DFT results

The removal of one surface atom as SiH2(g) on silicon (110) surface, fully hydrogen-terminated with one H per top Si atom, after adsorbing 9.6 H per nm² (1.25 nm² cell) was studied in HSE06//r²SCAN+rVV10 (remark: not checked against measurements; a rebuilt layer, which a real surface needn't reach; an upper bound), where its E$_{rem}$, lowest value among the sites found, any ligands sourced from the surface equals 2.62 eV. Within r²SCAN+rVV10, the removal of one surface atom as Mo(g) on initially bare Mo(110), after adsorbing 1.2 Cl per nm² (0.84 nm² cell) (remark: not checked against measurements; an upper bound) is found to have an E$_{rem}$, lowest value among the sites found, any ligands sourced from the surface of 7.25 eV. Within rev-vdW-DF2//r²SCAN+rVV10, the removal of one surface atom as SiH(g) on Si0.5Ge0.5(100)-(2×1), with one H on each dimer atom, after adsorbing 1.6 O per nm² (1.23 nm² cell) (remark: not checked against measurements; a rebuilt layer, which a real surface needn't reach; an upper bound; one random arrangement of the alloy) is found to have an E$_{rem}$, lowest value among the sites found, any ligands sourced from the surface of 5.23 eV. Within rev-vdW-DF2//r²SCAN+rVV10, the removal of one surface atom as TiCl4(g) on initially clean rutile TiO$_2$(110) with 2.6 O atoms per nm² each replaced by 2 Cl atoms (1.15 nm² cell) (remark: not checked against measurements; a rebuilt layer, which a real surface needn't reach; an upper bound; sensitive to the slab's thickness) is found to have an E$_{rem}$, lowest value among the sites found, any ligands sourced from the surface of 3.69 eV.